Relaxed structures from a DFT study of Sn on Ge's site next to interstitial Li in Ge (Fd-3m); at the measured lattice

They can include metastable forms, forms that only their symmetry keeps from distorting, and reference structures, such as a clean host or a free molecule. Many lattices were held, and may come from another functional. Learned potentials proposed many of the starting structures, and made any amorphous part.

A supercell with the defect (215 Ge, 1 Li and 1 Sn atoms, charge +1), relaxed in r2SCAN:
217
Lattice="-16.9712 0.0001 0 -0.0001 16.9732 0 0 0 -16.9735" pbc="T T T"
Ge -10.6 0.7 -16.275
Ge -4.955 0.704 -16.265
Ge -7.775 3.537 -16.265
Ge -2.13 3.542 -16.275
Ge -16.271 6.372 -16.275
Ge -10.58 6.392 -16.26
Ge -4.953 6.367 -16.267
Ge -13.434 9.197 -16.265
Ge -7.772 9.2 -16.264
Ge -2.126 9.195 -16.266
Ge -16.267 12.017 -16.265
Ge -10.604 12.019 -16.266
Ge -4.958 12.014 -16.263
Ge -13.43 14.843 -16.275
Ge -7.777 14.847 -16.266
Ge -2.15 14.823 -16.257
Ge -16.374 0.597 -16.229
Ge -13.325 3.646 -16.234
Ge -6.364 2.122 -14.851
Ge -9.184 4.953 -14.852
Ge -3.541 4.951 -14.852
Ge -12.018 7.788 -14.852
Ge -6.363 7.781 -14.851
Ge -0.707 7.785 -14.852
Ge -14.849 10.609 -14.851
Ge -9.19 10.609 -14.851
Ge -3.537 10.608 -14.851
Ge -12.021 13.431 -14.852
Ge -6.365 13.435 -14.85
Ge -0.709 13.428 -14.85
Ge -9.187 16.266 -14.852
Ge -3.544 16.263 -14.85
Li -14.851 2.12 -14.844
Ge -11.976 2.124 -14.825
Ge -0.753 2.12 -14.823
Ge -14.848 4.996 -14.825
Ge -14.851 16.22 -14.823
Ge -13.389 0.659 -13.381
Ge -7.775 0.704 -13.435
Ge -2.147 0.696 -13.409
Ge -10.584 3.544 -13.411
Ge -4.955 3.536 -13.434
Ge -16.312 3.582 -13.38
Ge -13.427 6.387 -13.411
Ge -7.777 6.367 -13.434
Ge -2.135 6.377 -13.444
Ge -16.266 9.197 -13.435
Ge -10.604 9.195 -13.434
Ge -4.954 9.195 -13.435
Ge -13.435 12.017 -13.434
Ge -7.777 12.018 -13.435
Ge -2.127 12.018 -13.433
Ge -16.275 14.826 -13.409
Ge -10.595 14.837 -13.444
Ge -4.954 14.846 -13.432
Ge -14.85 2.121 -11.992
Ge -9.176 2.121 -12.013
Ge -3.553 2.121 -12.012
Ge -12.014 4.958 -12.014
Ge -6.364 4.954 -12.022
Ge -0.749 4.992 -11.979
Ge -14.85 7.796 -12.013
Ge -9.19 7.782 -12.022
Ge -3.542 7.786 -12.019
Ge -12.018 10.608 -12.022
Ge -6.364 10.608 -12.021
Ge -0.71 10.608 -12.021
Ge -14.85 13.42 -12.012
Ge -9.186 13.43 -12.019
Ge -3.538 13.434 -12.022
Ge -11.979 16.223 -11.979
Ge -6.364 16.263 -12.021
Ge -0.715 16.258 -12.013
Ge -16.276 0.695 -10.597
Ge -10.593 0.713 -10.592
Ge -4.958 0.701 -10.6
Ge -13.427 3.545 -10.598
Ge -7.773 3.538 -10.601
Ge -2.138 3.526 -10.592
Ge -16.258 6.379 -10.592
Ge -10.602 6.37 -10.601
Ge -4.954 6.366 -10.607
Ge -13.433 9.199 -10.601
Ge -7.779 9.193 -10.606
Ge -2.126 9.195 -10.606
Ge -16.27 12.014 -10.6
Ge -10.606 12.019 -10.607
Ge -4.953 12.02 -10.605
Ge -13.445 14.835 -10.592
Ge -7.778 14.847 -10.606
Ge -2.13 14.842 -10.6
Ge -12.019 2.122 -9.187
Ge -6.364 2.121 -9.195
Ge -0.71 2.121 -9.186
Ge -14.85 4.953 -9.187
Ge -9.19 4.953 -9.193
Ge -3.544 4.956 -9.188
Ge -12.018 7.782 -9.192
Ge -6.365 7.781 -9.193
Ge -0.712 7.788 -9.187
Ge -14.85 10.608 -9.195
Ge -9.19 10.608 -9.193
Ge -3.537 10.609 -9.193
Ge -12.015 13.429 -9.188
Ge -6.363 13.435 -9.192
Ge -0.71 13.434 -9.192
Ge -14.85 16.263 -9.186
Ge -9.184 16.26 -9.188
Ge -3.539 16.263 -9.192
Ge -13.434 0.703 -7.777
Ge -7.769 0.704 -7.782
Ge -2.127 0.702 -7.777
Ge -16.268 3.537 -7.776
Ge -10.604 3.537 -7.778
Ge -4.961 3.536 -7.782
Ge -13.434 6.368 -7.778
Ge -7.779 6.366 -7.778
Ge -2.126 6.367 -7.779
Ge -16.267 9.203 -7.781
Ge -10.606 9.193 -7.778
Ge -4.952 9.193 -7.778
Ge -13.435 12.011 -7.782
Ge -7.779 12.02 -7.778
Ge -2.125 12.02 -7.777
Ge -16.269 14.845 -7.777
Ge -10.604 14.846 -7.778
Ge -4.952 14.848 -7.776
Ge -14.849 2.122 -6.37
Ge -9.178 2.123 -6.378
Ge -3.55 2.121 -6.378
Ge -12.018 4.953 -6.366
Ge -6.365 4.954 -6.366
Ge -0.711 4.955 -6.369
Ge -14.849 7.793 -6.378
Ge -9.191 7.781 -6.366
Ge -3.537 7.782 -6.365
Ge -12.017 10.607 -6.366
Ge -6.363 10.609 -6.366
Ge -0.71 10.61 -6.365
Ge -14.85 13.423 -6.378
Ge -9.19 13.435 -6.365
Ge -3.536 13.436 -6.365
Ge -12.016 16.262 -6.369
Ge -6.362 16.263 -6.365
Ge -0.709 16.264 -6.365
Ge -16.264 0.707 -4.956
Ge -10.585 0.704 -4.972
Ge -4.954 0.705 -4.952
Ge -13.437 3.534 -4.957
Ge -7.776 3.535 -4.953
Ge -2.146 3.538 -4.973
Ge -16.267 6.387 -4.972
Ge -10.606 6.365 -4.952
Ge -4.954 6.367 -4.952
Ge -13.436 9.196 -4.953
Ge -7.779 9.193 -4.952
Ge -2.126 9.195 -4.952
Ge -16.266 12.018 -4.952
Ge -10.605 12.019 -4.952
Ge -4.951 12.021 -4.951
Ge -13.434 14.827 -4.973
Ge -7.777 14.847 -4.952
Ge -2.124 14.849 -4.95
Ge -11.992 2.12 -3.572
Ge -0.736 2.126 -3.573
Ge -14.851 4.98 -3.572
Ge -14.846 16.237 -3.572
Ge -6.364 2.122 -3.538
Ge -9.186 4.955 -3.542
Ge -3.541 4.954 -3.54
Ge -12.017 7.786 -3.542
Ge -6.364 7.782 -3.54
Ge -0.71 7.785 -3.54
Ge -14.849 10.609 -3.538
Ge -9.19 10.608 -3.54
Ge -3.537 10.609 -3.539
Ge -12.017 13.432 -3.54
Ge -6.363 13.435 -3.539
Ge -0.71 13.433 -3.54
Ge -9.187 16.263 -3.54
Ge -3.54 16.263 -3.54
Ge -13.346 0.617 -2.211
Ge -16.354 3.625 -2.211
Ge -7.776 0.702 -2.124
Ge -2.134 0.716 -2.13
Ge -10.594 3.526 -2.132
Ge -4.954 3.538 -2.123
Ge -13.445 6.377 -2.132
Ge -7.776 6.367 -2.123
Ge -2.146 6.388 -2.126
Ge -16.268 9.195 -2.124
Ge -10.605 9.196 -2.123
Ge -4.958 9.2 -2.124
Ge -13.433 12.019 -2.124
Ge -7.772 12.015 -2.124
Ge -2.125 12.019 -2.122
Ge -16.255 14.839 -2.13
Ge -10.584 14.826 -2.126
Ge -4.953 14.848 -2.122
Sn -14.85 2.122 -0.76
Ge -9.183 2.122 -0.708
Ge -3.544 2.122 -0.708
Ge -11.963 5.008 -0.743
Ge -6.363 4.954 -0.709
Ge -0.739 4.983 -0.715
Ge -14.849 7.789 -0.708
Ge -9.176 7.795 -0.712
Ge -3.548 7.793 -0.708
Ge -12.018 10.609 -0.709
Ge -6.363 10.609 -0.709
Ge -0.709 10.608 -0.709
Ge -14.849 13.428 -0.708
Ge -9.179 13.424 -0.708
Ge -3.55 13.422 -0.71
Ge -11.988 16.234 -0.715
Ge -0.763 16.21 -0.738
Ge -6.364 16.264 -0.709
